formula & space group & case & functional & remark & result \\
\hline
IGZO (InGaZnO$_{4}$) & P2/m, No. 10 & Zn–Al defect pair (Zn$_{\mathrm{Ga}}$–Al$_{\mathrm{Ga}}$), Ga and Zn ordered in rows, charge -1, atom: Al with 5 O at 1.78 to 1.95 Å, part of the defect & r²SCAN ΔSCF & such values missed their lab check, which had only other elements & Al 2p core-level shift with respect to Al_Ga in the 0 charge state -0.57 eV; Al 2p initial-state CLS vs. Al_Ga (q = 0) -0.57 eV; final-state screening term in ΔE$_{B}$(Al 2p) relative to Al_Ga(q = 0) 0.00 eV \\
alpha-Al2O3 & R-3c & Cl on O's site next to Cl on O's site, charge +2, atom: Al with 4 O at 1.79 to 1.94 Å and 2 Cl at 2.27 to 2.29 Å, 2.3 Å from the defect & PBEsol ΔSCF on r²SCAN geometries & such values missed their lab check, which had only other elements & E$_{B}$(Al 2p) − E$_{B}$(Al 2p, perfect crystal) 0.62 eV \\
HZO (HfZrO$_{4}$) & Pc, No. 7 & Al–Al defect pair (Al$_{\mathrm{Zr}}$–Al$_{\mathrm{Hf}}$), polar orthorhombic phase, Hf and Zr in alternate (001) planes, charge -2, atom: Al with 6 O at 1.90 to 2.11 Å, part of the defect & HSE06 ΔSCF on r²SCAN geometries & such values missed their lab check, which had only other elements & Al 2p core-level shift with respect to Al_Hf in the -1 charge state -0.22 eV \\
a-Al$_{2}$O$_{3}$/a-SiO$_{2}$ stack & - & Al atom (bonded to 4 O at 1.73 to 1.78 Å; 4.8 Å from the defect's centre; 0.9 Å into the amorphous Al2O3 from the interface) at interstitial H (charge -1; 0.5 Å into the amorphous Al2O3 from the interface) in a stack & HSE06 ΔSCF & atoms' shifts narrowly missed their lab check; one small model of the interface; includes a wider rearrangement of the stack; the frozen core made Al's shifts 12% off in test molecules; not converged with the cell's size & aluminum 2p binding energy minus its average over the interior of the amorphous Al$_{2}$O$_{3}$ lacking the defect -0.75 eV \\
rutile SnO2 & P42/mnm & Al on Sn's site next to Sb on Sn's site, charge 0, atom: Al with 6 O at 1.93 to 2.02 Å, part of the defect & r²SCAN ΔSCF & such values missed their lab check, which had only other elements & Al 2p core-level shift with respect to Al_Sn in the -1 charge state 0.56 eV; Al 2p initial-state CLS vs. Al_Sn (q = -1) 0.56 eV; final-state screening term in ΔE$_{B}$(Al 2p) relative to Al_Sn(q = -1) 0.00 eV \\
amorphous Al$_{2}$O$_{3}$ layer contacted on both sides by W(110) & - & Al atom (bonded to 3 O at 1.87 to 1.97 Å and 3 W at 2.62 to 3.05 Å; 2.2 Å into the amorphous Al2O3 from the electrode's outer plane) in a stack & PBEsol ΔSCF on r²SCAN geometries & atoms' shifts narrowly missed their lab check; one small model of the interface; the stack has a lower, rebuilt form; the shift's zero is unsure by a few tenths of an eV; the frozen core made Al's shifts 12% off in test molecules & ΔBE(Al 2p) vs. the mean in amorphous Al$_{2}$O$_{3}$ at 3–5.5 Å from the metal -1.16 eV; initial-state term of ΔE$_{B}$(Al 2p) relative to the mean E$_{B}$ at 3–5.5 Å from the metal in the a-Al$_{2}$O$_{3}$ -0.20 eV; final-state contribution to the Al 2p core-level shift relative to the mean line in amorphous Al$_{2}$O$_{3}$ 3 to 5.5 Å from the metal -0.96 eV \\
Al$_{2}$O$_{3}$/cation-terminated In$_{0.5}$Ga$_{0.5}$As(001) & - & Al atom (bonded to 4 O at 1.78 to 2.12 Å; 1.7 Å from the defect's centre; 2.0 Å into the amorphous Al2O3 from the interface) at an O vacancy (charge 0; 3.3 Å into the amorphous Al2O3 from the interface) in a stack & r²SCAN ΔSCF on HSE06 geometries & atoms' shifts narrowly missed their lab check; one small model of the interface; the alloy is an ordered stand-in; the frozen core made Al's shifts 12% off in test molecules & aluminum 2p binding energy minus its average over the interior of the amorphous Al$_{2}$O$_{3}$ lacking the defect 0.01 eV \\
amorphous-Al$_{2}$O$_{3}$/β-Ga$_{2}$O$_{3}$(-201) stack & - & Al atom (bonded to 5 O at 1.80 to 1.96 Å; 5.1 Å into the amorphous Al2O3 from the interface) in a stack & PBEsol ΔSCF on HSE06 geometries & atoms' shifts narrowly missed their lab check; one small model of the interface; the glass has partly ordered; the frozen core made Al's shifts 12% off in test molecules & ΔBE(Al 2p) vs. the amorphous Al$_{2}$O$_{3}$ interior mean 0.14 eV; Al 2p binding-energy shift in the initial-state approximation, referenced to the mean line inside the amorphous Al$_{2}$O$_{3}$ layer 0.17 eV; final-state contribution to the Al 2p core-level shift relative to the mean line inside the amorphous Al$_{2}$O$_{3}$ -0.03 eV \\
wurtzite AlN & P63mc & interstitial N, charge -3, atom: Al with 5 N at 1.85 to 2.05 Å, 2.0 Å from the defect & PBEsol ΔSCF on r²SCAN geometries & such values missed their lab check, which had only other elements & E$_{B}$(Al 2p) − E$_{B}$(Al 2p, perfect crystal) -1.88 eV \\
Al$_{2}$O$_{3}$/Al$_{0.25}$Ga$_{0.75}$N(0001) & - & Al atom (bonded to 4 O at 1.75 to 1.83 Å; 4.8 Å into the amorphous Al2O3 from the interface at the Ga face (0001) of Al0.25Ga0.75N) in a stack & PBEsol ΔSCF on HSE06 geometries & atoms' shifts narrowly missed their lab check; one small model of the interface; the glass has partly ordered; the frozen core made Al's shifts 12% off in test molecules; includes this model's interface dipole & Al 2p chemical shift from the average binding energy in the bulk-like region of the Al$_{0.25}$Ga$_{0.75}$N 1.50 eV; aluminum 2p binding energy shift excluding final-state effects, measured from the average line inside the Al$_{0.25}$Ga$_{0.75}$N 0.75 eV; ΔBE(Al 2p) from final-state screening (vs. Al$_{0.25}$Ga$_{0.75}$N interior average) 0.75 eV \\
amorphous Al$_{2}$O$_{3}$ on cubic bixbyite In$_{2}$O$_{3}$(001) & - & Al atom (bonded to 4 O at 1.73 to 1.83 Å; 1.0 Å into the amorphous Al2O3 from the interface) in a stack & HSE06 ΔSCF & atoms' shifts narrowly missed their lab check; one small model of the interface; the frozen core made Al's shifts 12% off in test molecules & ΔBE(Al 2p) vs. the amorphous Al$_{2}$O$_{3}$ interior mean -0.23 eV \\
a-ZrO$_{2}$/a-Al$_{2}$O$_{3}$ stack & - & Al atom (bonded to 5 O at 1.82 to 1.93 Å; 0.4 Å into the amorphous Al2O3 from the interface) in a stack & PBEsol ΔSCF on HSE06 geometries & atoms' shifts narrowly missed their lab check; one small model of the interface; the frozen core made Al's shifts 12% off in test molecules & ΔBE(Al 2p) vs. the amorphous Al$_{2}$O$_{3}$ interior mean -0.11 eV; Al 2p binding-energy shift in the initial-state approximation, referenced to the mean line inside the amorphous Al$_{2}$O$_{3}$ layer 0.18 eV; final-state contribution to the Al 2p core-level shift relative to the mean line inside the amorphous Al$_{2}$O$_{3}$ -0.29 eV \\